Calculated properties

CHf2Si [Pmmn] by GGA-PBE -> energy of formation -0.67 eV per atom
KYTi2O6 [I-42m] by AM05 (remark: doubtful: it includes the strain energy of another functional's geometry) -> energy of formation -3.09 eV per atom
Al4Ga4NP7 [Cm] by GGA-PBE -> energy of formation -0.47 eV per atom
Ca2Zr2SSe5 [Amm2] by GGA-PBE -> energy of formation -1.37 eV per atom
AgLuSn [P-62m] by PET-OMAD-S (machine-learned potential) -> energy of formation -0.54 eV per atom
Ag2CaHfSn4 [P4/mmm] by GGA-PBE (remark: doubtful: it includes the strain energy of another functional's geometry) -> energy of formation -0.22 eV per atom
B3N4Sc [Imm2] by PET-MAD-S 1.6 (machine-learned potential) (remark: doubtful: it includes the strain energy of another functional's geometry) -> energy of formation -0.63 eV per atom
Mg2HgTe3 [I-4m2] by GGA-PBEsol -> energy of formation -0.59 eV per atom
Mg3Co5O8 [Pm] by GGA-PBE (remark: not the ground state; doubtful: it includes the strain energy of another functional's geometry) -> energy of formation -1.43 eV per atom
NaLiNb2Se6 [R32] by GGA-PBE -> energy of formation -0.70 eV per atom
CNNbW [I-4m2] by GGA-PBEsol -> energy of formation -0.41 eV per atom
NbGa2 [P6/mmm] by DFT-LDA -> energy of formation -0.16 eV per atom
SnS2, sheet by PET-OMat-S (machine-learned potential) -> energy of formation -0.39 eV per atom
PbTe3Zr [P63/mmc] by PW91 (remark: doubtful: it includes the strain energy of another functional's geometry) -> energy of formation -0.39 eV per atom
C2SiSn [P3m1] by r²SCAN -> energy of formation 0.34 eV per atom
C5Ta6 [C2/m] by GGA-PBEsol -> energy of formation -0.71 eV per atom
Fe6O16SeSr4 [Fmm2] by PBE+U -> energy of formation -2.11 eV per atom
C2LuNb [R-3m] by PET-OMat-S (machine-learned potential) -> energy of formation -0.55 eV per atom
CaMgO3Zn [P3m1] by GGA-PBEsol -> energy of formation -2.23 eV per atom
CoNi3Si8 [Pm-3m] by GGA-PBE -> energy of formation -0.37 eV per atom
Ni3PdSi4 [Pmc21] by r²SCAN -> energy of formation -0.46 eV per atom
As2Li3Mo2O14Sc [P-1] by GGA-PBE -> energy of formation -2.01 eV per atom
Cl6CsPb2Rb [P4/mmm] by PBE+D3(BJ) (remark: doubtful: it includes the strain energy of another functional's geometry) -> energy of formation -1.62 eV per atom
GeSi5Sn2 [Cmm2] by WC (remark: doubtful: it includes the strain energy of another functional's geometry) -> energy of formation 0.10 eV per atom